LiAsSe₂ (P4/mmm) was studied in PBE+D2, where its mean magnitude of the group velocity on the Fermi surface equals 3.516 10⁵ m/s and its E − E(Cc) equals 80.83 meV/atom.

NbAg (R3̄m) was studied in r2SCAN+rVV10, where its ΔE_f equals 0.32 eV/atom.

Within DFT-r2SCAN, KLaSiS₄ (P2₁/m) (-0.5% [100] uniaxial strain) is found to have an energy relative to the unstrained structure of 0.106 meV/atom and an applied uniaxial stress (σ > 0 for tension) of -0.215 GPa.

ZrNbN₂ (Amm2) was studied in SevenNet-0 (machine-learned potential), where its E − E(Pmma ordering) equals -2.051 meV/atom.

B2 AlCo was studied in r2SCAN+SOC, where its mean atomic volume equals 11.3 Å³/atom.

Within WC, Sc2InGaN4 (Cmmm) is found to have a ΔE_f of -0.98 eV/atom.

CdPbPSb (R3m) was studied in RPBE, where its mean atomic volume equals 35.0 Å³/atom.

Re₂₄Ni₄Al (I4̄3m) was studied in DFT-PBE, where its ΔE_f equals 0.01 eV/atom.

ordered PbS₀.₃₇₅Se₀.₆₂₅ (Pm) ((001) plane strained biaxially by -0.8%) was studied in optB88-vdW, where its calculated energy band gap equals 0.31 eV.

Sn3SiO8 (P2/m) was studied in DFT-PBE, where its D_calc equals 6.210 g/cm³, its average nearest-neighbor distance equals 1.959 Å, its lattice parameter a equals 4.656 Å, its cell length b equals 3.127 Å, its c-axis length equals 9.407 Å and its ∠(a, c) of the conventional cell equals 91.13 deg.

CoCl2 (P-3m1) was studied in DFT-PBEsol, where its largest single-site spin moment (m_max) equals 2.450 μ_B. As measured, CoCl2 (rhombohedral, R-3m) has an ordered moment of 3.1 μB (for Co, neutron diffraction).

Within DFT (LDA), ScYN2 (P4/mmm) is found to have a mean atomic volume of 12.5 Å³/atom.